Computed values

We ran r²SCAN with hybrid band edges on the GaN/a-Sr0.6Y0.4O1.2 interface (remark: a learned potential made the glass; this method failed a lab check: barrier for electrons) and found that its electron barrier height is 1.28 eV.
We ran r²SCAN+rVV10 on KTbS2(0001) on top of MgCl2(0001), fit 2 and found that its interface separation energy is 0.132 J/m^2, its d_min (film–substrate) is 3.14 Å and its potential step due to the interface dipole is -0.206 eV.
When hexagonal Zr5Ir3 [P6_3/mcm] is calculated with r2SCAN, the shear modulus is 51 GPa and the Young's modulus is 138 GPa.
We ran r²SCAN with HSE06 band edges on GaAs(001) with a VSi2 overlayer (remark: this method failed a lab check: a barrier's change between two contacts on one III–V crystal; this method failed a lab check: a barrier's change between two nitrides or other such compounds on Si or Ge) and found that its barrier height ΦBn is 0.529 eV and its barrier height ΦBp is 0.696 eV.